Simulation summary

Q: What does DFT (r2SCAN) give for Ta2Pd9Ga (P4/mmm)?
A: The volume-normalized absorption cross section of a small nanosphere in water (400–700 nm) is 8.7 μm²/μm³ and the volume-normalized absorption cross section of a small nanosphere in water (700–1350 nm) is 2.3 μm²/μm³.

Q: What does DFT (r2SCAN) give for SrPdP (#194)?
A: The volume-normalized absorption cross section of a small nanosphere in water (400–700 nm) is 31 μm²/μm³ and the volume-normalized absorption cross section of a small nanosphere in water (700–1350 nm) is 6.3 μm²/μm³.

Q: What does r²SCAN + SOC give for RbCu(SeO4)2 (#12)?
A: The spin-splitting energy ΔE (VB) is 0.00 meV, the valence-band spin-splitting strength α_v is 0.00 eV Å, the conduction-band spin splitting Δ_c is 0.00 meV and the SOC-induced spin-splitting parameter α (conduction band) is 0.00 eV Å.

Task: estimate the DFT (r2SCAN) result for ZrTi2Ni4As4 (#6).
Answer: free-carrier plasma frequency 1.19 eV, root mean square (RMS) electron velocity on the Fermi surface 1.99 ×10⁵ m/s, product of resistivity and mean free path 74.3 ×10⁻¹⁶ Ω m², smallest intraband plasma frequency 1.04 eV, highest plasma frequency ω_p in any direction 1.32 eV and ρ_0λ along the best axis 62.7 ×10⁻¹⁶ Ω m²

Q: What does r²SCAN+rVV10 give for Ra(H2PO2)2 (Ccce)?
A: The mean Bader effective charge Q_B of Ra is 1.74 e, the mean Bader effective charge Q_B of H is -0.59 e, the mean Bader effective charge Q_B of P is 3.43 e and the mean Bader effective charge Q_B of O is -1.56 e.

Task: estimate the DFT (r2SCAN) result for Cu5V2O10 (#14).
Answer: ∂E_g/∂p -39.7 meV/GPa, computed dE_g/d ln V 2.14 eV, slope of ln(magnetic moment) vs. ln(volume) 0.12 and bulk modulus B 53.9 GPa

Task: estimate the DFT (r2SCAN) result for WFe5 (#216).
Answer: free-carrier plasma energy without interband screening 3.39 eV, energy of the lowest-lying plasmon 9.56 eV, plasmonic figure of merit −ε′/ε″ at 633 nm 0.04, solar absorptance of an opaque sample 40 %, T_lum (film thickness 10 nm) 17 % and mean interband ε″ (800–2500 nm) 46

Q: What does DFT (r2SCAN) give for Pd6CuGa5 (P2/m)?
A: The imaginary part of the interband dielectric function at 0.5 eV is 58, the imaginary part of the interband dielectric function at 0.75 eV is 19, the imaginary part of the interband dielectric function at 1 eV is 7.7, the imaginary part of the interband dielectric function at 1.25 eV is 4.4, the imaginary part of the interband dielectric function at 1.5 eV is 3.8 and the imaginary part of the interband dielectric function at 2 eV is 5.5.